{"formula": "orthorhombic MgGeN2", "sg": "Pna21", "xc": "DD-r2SCANH with spin-orbit coupling", "excess of the least direct gap over the band gap by DD-r2SCANH [eV]": 0.00}
{"formula": "PbPtF6", "sg": "R-3, #148", "xc": "DD-r2SCANH with spin-orbit coupling", "excess of the least direct gap over the band gap by DD-r2SCANH [eV]": 0.46}
{"formula": "BaV2O6", "sg": "C222, #21", "xc": "DD-r2SCANH with spin-orbit coupling", "excess of the least direct gap over the band gap by DD-r2SCANH [eV]": 0.06}
{"formula": "arsenolite (As4O6)", "sg": "Fd-3m", "xc": "DD-r2SCANH with spin-orbit coupling", "excess of the least direct gap over the band gap by DD-r2SCANH [eV]": 0.07}
{"formula": "KSc2InSe4", "sg": "P2/m, #10", "xc": "DD-r2SCANH with spin-orbit coupling", "excess of the least direct gap over the band gap by DD-r2SCANH [eV]": 0.17}
{"formula": "Cs2RbCl3", "sg": "Immm, #71", "xc": "DD-r2SCANH with spin-orbit coupling", "excess of the least direct gap over the band gap by DD-r2SCANH [eV]": 0.05}
{"formula": "YCu3Se3", "sg": "R-3", "xc": "DD-r2SCANH with spin-orbit coupling", "excess of the least direct gap over the band gap by DD-r2SCANH [eV]": 0.11}
{"formula": "double perovskite Sr2YTaO6", "xc": "DD-r2SCANH with spin-orbit coupling", "excess of the least direct gap over the band gap by DD-r2SCANH [eV]": 0.04}
{"formula": "CaIn2S4", "sg": "P-3m1, #164", "xc": "DD-r2SCANH with spin-orbit coupling", "excess of the least direct gap over the band gap by DD-r2SCANH [eV]": 0.00}
{"formula": "Li3Al2(PO4)3", "sg": "P1", "xc": "DD-r2SCANH", "excess of the least direct gap over the band gap by DD-r2SCANH [eV]": 0.12}
{"formula": "La3NS3", "sg": "Pnma", "xc": "DD-r2SCANH with spin-orbit coupling", "excess of the least direct gap over the band gap by DD-r2SCANH [eV]": 0.04}
{"formula": "Na2Cu2SeS", "sg": "P-6m2, #187", "xc": "DD-r2SCANH with spin-orbit coupling", "excess of the least direct gap over the band gap by DD-r2SCANH [eV]": 0.00}